dimerized Si(100)-(2×1) slab bearing one OH per dimer along one side of the row and one H per dimer along the other, reaction Si-H* + Hf(NEtMe)4 → Si-Hf(NEtMe)3* + HNEtMe (Hf(NEtMe)4 = tetrakis(ethylmethylamido)hafnium), 1.18 nm² cell, gas at 10 Pa | transition-state theory on ωB97M-V//r2SCAN+rVV10 (remark: r2SCAN+rVV10 missed its lab check on sticking probabilities; crowded by its periodic images; with estimated vibrations) | decadic logarithm of the rate coefficient in s⁻¹ for reaction out of the adsorbed state at 250 °C 1.3
hydroxylated monoclinic HfO2(-111), with 2.3 terminal OH and 2.3 bridging OH per nm², reaction MoF6 → MoF5* + F*, 1.31 nm² cell, gas at 10 Pa | transition-state theory on optB88-vdW//r2SCAN+rVV10 (remark: r2SCAN+rVV10 missed its lab check on sticking probabilities; a higher saddle may lie on the way; an unconfirmed saddle; from a constrained structure, not a true saddle; includes a rearrangement of the surface; other bonds change too; the adsorbed and transition states count from slightly different forms of the surface; the adsorbed molecule has a nearly broken bond) | decadic logarithm of the rate coefficient in s⁻¹ for reaction out of the adsorbed state at 250 °C 6.3
amorphous Si2N2O with 1.7 NH2, 3.4 OH and 3.4 NH per nm², reaction O-H* + Hf(NMe2)4 → O-Hf(NMe2)3* + HNMe2 (Hf(NMe2)4 = tetrakis(dimethylamido)hafnium) at a full inhibitor layer of (dimethylamino)trimethylsilane (bound by SiMe3(NMe2) + H* → SiC3H9* + C2H7N; 2.5 per nm²), 1.18 nm² cell, gas at 10 Pa | transition-state theory on ωB97M-V//r2SCAN+rVV10 (remark: not checked against measurements; from a constrained structure, not a true saddle; its edge-sharing tetrahedra may be unusually reactive; one patch of a glass that a learned potential made; the slab has a lower form; with estimated vibrations) | decadic logarithm of the rate coefficient in s⁻¹ for reaction out of the adsorbed state at 250 °C -30.1
clean (100)-oriented TiN surface, reaction [C2H5O]* + HfCl4 → Cl* + [C2H5O]HfCl3 at a full inhibitor layer of ethanol (bound by EtOH → C2H5O* + ½ H2; 6.7 per nm²), 1.78 nm² cell, gas at 10 Pa | transition-state theory on rev-vdW-DF2//r2SCAN+rVV10 (remark: not checked against measurements; from a constrained structure, not a true saddle; the constraint may raise the top; with estimated vibrations) | decadic logarithm of the rate coefficient in s⁻¹ for reaction out of the adsorbed state at 250 °C -6.3
a-Si3N4 slab terminated by NH2 (4.3 nm⁻²) and NH (4.3 nm⁻²), reaction [C6H5O]* + MoCl5 → Cl* + [C6H5O]MoCl4 at a full inhibitor layer of phenol (bound by phenol → C6H5O* + H*; 1.7 per nm²), less one molecule per cell,, 1.16 nm² cell, gas at 10 Pa | transition-state theory on rev-vdW-DF2//r2SCAN+rVV10 (remark: not checked against measurements; from a constrained structure, not a true saddle; its edge-sharing tetrahedra may be unusually reactive; its electronic state is in doubt; one patch of a glass that a learned potential made; the slab has a lower form; with estimated vibrations) | decadic logarithm of the rate coefficient in s⁻¹ for reaction out of the adsorbed state at 400 °C -3.8
bare W(110) surface, reaction [C4H9S]* + MoCp2H2 → H* + [C4H9S]MoH(C5H5)2 (MoCp2H2 = bis(cyclopentadienyl)dihydridomolybdenum) at a full inhibitor layer of butanethiol (bound by BuSH → C4H9S* + ½ H2; 6.1 per nm²), less one molecule per cell,, 1.48 nm² cell, gas at 10 Pa | transition-state theory on optB88-vdW//r2SCAN+rVV10 (remark: not checked against measurements; from a constrained structure, not a true saddle; the reference layer relaxed to a lower form; the top may be a constrained point on the way into the layer; with estimated vibrations) | decadic logarithm of the rate coefficient in s⁻¹ for reaction out of the adsorbed state at 250 °C -19.7
Si0.5Ge0.5(100)(2×1) at 1 ML H coverage (one H on each dimer atom), reaction Si-H* + Hf(NEtMe)4 → Si-Hf(NEtMe)3* + HNEtMe (Hf(NEtMe)4 = tetrakis(ethylmethylamido)hafnium), 1.22 nm² cell, gas at 10 Pa | transition-state theory on ωB97M-V//r2SCAN+rVV10 (remark: r2SCAN+rVV10 missed its lab check on sticking probabilities; crowded by its periodic images; one random arrangement of the alloy; with estimated vibrations) | decadic logarithm of the rate coefficient in s⁻¹ for reaction out of the adsorbed state at 250 °C 4.0
bare Cu(111), reaction Hf(NMe2)4 → C8H23HfN4* + H* (by C-H scission; Hf(NMe2)4 = tetrakis(dimethylamido)hafnium) at a full inhibitor layer of octylphosphonic acid (bound by OctPO3H2 → PC8H18O3* + ½ H2; 5.4 per nm²), 1.48 nm² cell, gas at 10 Pa | transition-state theory on rev-vdW-DF2//r2SCAN+rVV10 (remark: not checked against measurements; a structure isn't fully relaxed; a surface atom is drawn up, over an unknown barrier; from a constrained structure, not a true saddle; its electronic state is in doubt; the inhibitors move aside, over an unknown barrier; with estimated vibrations) | decadic logarithm of the rate coefficient in s⁻¹ for reaction out of the adsorbed state at 250 °C -39.5
amorphous SiO2 surface with an OH density of 4.1 nm⁻², reaction Ru(tmm)(CO)3 → Ru(tmm)(CO)2* + CO (Ru(tmm)(CO)3 = tricarbonyl(trimethylenemethane)ruthenium) at a full inhibitor layer of (dimethylamino)dimethyl(3,3,3-trifluoropropyl)silane (bound by SiMe2(C2H4CF3)(NMe2) + H* → SiC5H10F3* + C2H7N; 2.1 per nm²), less one molecule per cell,, 1.45 nm² cell, gas at 10 Pa | transition-state theory on HSE06-D3(BJ)//r2SCAN+rVV10 (remark: not checked against measurements; one patch of a glass that a learned potential made; the slab has a lower form; with estimated vibrations) | decadic logarithm of the rate coefficient in s⁻¹ for reaction out of the adsorbed state at 250 °C -5.8
bare cubic TaN(100), distorted, reaction MoCl5 → MoCl4* + Cl* at a full inhibitor layer of butylphosphonic acid (bound by BuPO3H2 → PC4H10O3* + ½ H2; 5.2 per nm²), 1.54 nm² cell, gas at 10 Pa | transition-state theory on optB88-vdW//r2SCAN+rVV10 (remark: not checked against measurements; a structure isn't fully relaxed; each molecule is taken to wait as the bound ion; from a constrained structure, not a true saddle; its electronic state is in doubt; the adsorbed precursor is ionized, so this holds only at about one per cell; the ideal slab's distortion is peculiar to this cell; with estimated vibrations) | decadic logarithm of the rate coefficient in s⁻¹ for reaction out of the adsorbed state at 400 °C -32.5
amorphous Ta2O5 with 4.7 OH per nm², carrying the product of O-H* + MoO2Br2 → O-MoO2Br* + HBr, reaction MoO2Br* + H2 → MoHOBr(OH)*, 1.27 nm² cell, gas at 10 Pa | transition-state theory on rev-vdW-DF2//r2SCAN+rVV10 (remark: not checked against measurements; one patch of a glass that a learned potential made; the precursor's own reaction is doubtful; the reference surface relaxed to a lower form; the slab has a lower form; with estimated vibrations) | decadic logarithm of the rate coefficient in s⁻¹ for reaction out of the adsorbed state at 250 °C -5.1
a-Al2O3 with 7.2 F/nm², reaction HfCl4 → HfCl3* + Cl* at a full inhibitor layer of (dimethylamino)trimethylsilane (bound by SiMe3(NMe2) → SiMe3(NMe2)*; 0.9 per nm²), 1.11 nm² cell, gas at 10 Pa | transition-state theory on rev-vdW-DF2//r2SCAN+rVV10 (remark: not checked against measurements; from a constrained structure, not a true saddle; one patch of a glass that a learned potential made; the slab has a lower form; with estimated vibrations) | decadic logarithm of the rate coefficient in s⁻¹ for reaction out of the adsorbed state at 250 °C 6.5